Simulation summary

At the DFT (r2SCAN) level, ordered Ba0.5Sr0.5ZrO3 (space group No. 187) (remark: doubtful: the cell and its end members may not have kept one structure) shows a mixing energy relative to BaZrO3 and SrZrO3 in the P63/mmc structure of 4.514 meV/atom.